With r²SCAN, we obtain for ordered Sn0.6Si0.4 (R-3m, rhombohedral) a lowest Γ-point phonon frequency excluding acoustic modes (imaginary reported as negative) of 33.41 cm⁻¹. Calculations on BaP2O6 (P-31m, trigonal) with PET-MAD-S 1.6 (machine-learned potential) (remark: without LO-TO splitting) yield a highest phonon wavenumber at q = 0 (without LO–TO splitting) of 922 cm⁻¹.